DFT results

| Formula | Symmetry | Functional | Remark | ZnS–HgS mixing energy (P63mc endmembers as reference) [meV/atom] |
|---|---|---|---|---|
| Hg₃ZnS₄ | #186 | vdW-DF2 | doubtful: it includes the strain energy of another functional's geometry | 11.42 |